Calculated properties

formula & case & functional & remark & result \\
\hline
gas-phase reaction FeCpCl(CO)2 → FeCp(CO)2 + Cl & - & a collision-limit estimate on r²SCAN-D4//PBE0-D3(BJ) & not checked against measurements & log10 of an upper bound on the high-pressure rate constant in s⁻¹ (200 °C) -14.9; log10 of an upper bound on the high-pressure rate constant in s⁻¹ (300 °C) -9.3; log10 of an upper bound on the high-pressure rate constant in s⁻¹ (400 °C) -5.4 \\
loss of O⁻ from gaseous InO⁻ leaving a neutral In atom & - & ωB97M-V//ωB97X-D3(BJ) & not checked against measurements & dissociation energy at 0 K 3.98 eV \\
amorphous InGaZnO$_{4}$ (quenching rate = 270 K/ps) with one O atom replaced by N & fourfold-coordinated O site, originally 1.90 Å from Ga, 1.98 and 2.05 Å from two Zn, 2.19 Å from In, Fermi level at the bottom of the conduction band, ½N$_{2}$ and ½O$_{2}$ as references & DFT-HSE06 & a learned potential made the glass; not checked against measurements, and a related check on crystals missed; one site in one model & formation energy (charge +1) 5.57 eV; formation energy (charge -1) 3.93 eV \\
a shorted capacitor of tetragonal (P4mm) BaTiO3 (001) between Pt(001) electrodes & 17 cation planes thick, ending in TiO2, at -2% biaxial strain, fcc Pt strained to fit the film, abrupt single-domain model, planes counted from the interface that the polarization points away from & r²SCAN+rVV10 & not checked against measurements & mean cation Bader charge in cation plane 7 2.28 e; mean cation Bader charge in cation plane 8 1.56 e; mean cation Bader charge in cation plane 9 2.28 e; mean cation Bader charge in cation plane 10 1.56 e; mean cation Bader charge in cation plane 11 2.28 e; mean cation Bader charge in cation plane 12 1.56 e \\